Simulation summary

AM05 predicts that the La_Ba defect in BaCoSO (P2₁/m) (1/8 substitution) (remark: doubtful: the moment doesn't fit the electron count, so bands are partly filled on this k-mesh) has a net spin magnetic moment per cell of 0.671 Bohr magnetons and a highest spin moment of any atom of 1.979 Bohr magnetons. r²SCAN+rVV10 gives Ru substituting for Hf in HfSiO4 (I41/amd) (1 in 8) a net spin magnetic moment per cell of 4 Bohr magnetons and a highest spin moment of any atom of 2.605 Bohr magnetons. LDA predicts that Sc substituting for Ca in scheelite-type CaMoO4 (I41/a) (1 in 8) (remark: doubtful) has a net spin magnetic moment per cell of 0.344 Bohr magnetons and a highest spin moment of any atom of 0.115 Bohr magnetons. PBEsol gives the Ta_Mg defect (3-fold site) in low-pressure Mg₃BN₃ (1/24 substitution) (remark: doubtful: the moment doesn't fit the electron count, so bands are partly filled on this k-mesh) a net spin magnetic moment per cell of 1.25 Bohr magnetons and a highest spin moment of any atom of 0.404 Bohr magnetons. r2SCAN gives the H_O defect (6-fold site) in antiferrodistortive SrTiO₃ (1/24 substitution) (remark: doubtful: the moment doesn't fit the electron count, so bands are partly filled on this k-mesh) a net spin magnetic moment per cell of 0.628 Bohr magnetons and a highest spin moment of any atom of 0.089 Bohr magnetons. r2SCAN gives the Na_Si defect in Si₂N₂O (Cmc2₁) (1/12 substitution) a net spin magnetic moment per cell of 3 Bohr magnetons. rVV10 predicts that the Cl_O defect in NiC₄N₂H₈O₄ (C2/m) (1/8 substitution) has a net spin magnetic moment per cell of 5 Bohr magnetons and a highest spin moment of any atom of 1.589 Bohr magnetons. r²SCAN+D3(BJ)-ATM gives the neutral Va_F defect in Ba₂F₂BrI (P4mm) (24-atom supercell) a net spin magnetic moment per cell of 1 Bohr magnetons and a highest spin moment of any atom of 0.042 Bohr magnetons. mBEEF predicts that the Ti_In defect in InGa₃As₂Sb₂ (C2) (1/4 substitution) has a net spin magnetic moment per cell of 1 Bohr magnetons and a highest spin moment of any atom of 0.994 Bohr magnetons. SOGGA gives Al substituting for V in Ni3V2O8 (Cmce) (1 in 4) a net spin magnetic moment per cell of 9.999 Bohr magnetons and a highest spin moment of any atom of 1.460 Bohr magnetons. PBEsol predicts that the neutral Va_Li defect in Li₂RhO₂F (P3̄m1) (54-atom supercell) has a net spin magnetic moment per cell of 1 Bohr magnetons and a highest spin moment of any atom of 0.099 Bohr magnetons. PBEsol predicts that the Sn_Sb defect (next to 3 K and 8 Rb) in Rb₄KNaSb₂ (P6̄m2) (1/8 substitution) (remark: doubtful: the moment doesn't fit the electron count, so bands are partly filled on this k-mesh) has a net spin magnetic moment per cell of 1.25 Bohr magnetons and a highest spin moment of any atom of 0.317 Bohr magnetons. PBEsol+SOC predicts that Mg substituting for Ge in half-Heusler TiPtGe (F-43m) (1 in 8) (remark: doubtful: the moment doesn't fit the electron count, so bands are partly filled on this k-mesh) has a net spin magnetic moment per cell of 1.654 Bohr magnetons, a highest spin moment of any atom of 0.401 Bohr magnetons and a maximum absolute local orbital moment of 0.070 Bohr magnetons. HLE16 predicts that the Mn_Sc defect (site 2 of 2) in Ba₃Sc₄O₉ (R3̄m) (1/12 substitution) has a net spin magnetic moment per cell of 4 Bohr magnetons and a highest spin moment of any atom of 4.045 Bohr magnetons. PBEsol gives the Te_P defect in paraelectric SnPS₃ (1/8 substitution) a net spin magnetic moment per cell of 1 Bohr magnetons and a highest spin moment of any atom of 0.249 Bohr magnetons. vdW-DF2 predicts that the Ag_Si defect in Mg₂SiO₄ (P3̄m1) (1/4 substitution) has a net spin magnetic moment per cell of 0.999 Bohr magnetons and a highest spin moment of any atom of 0.543 Bohr magnetons.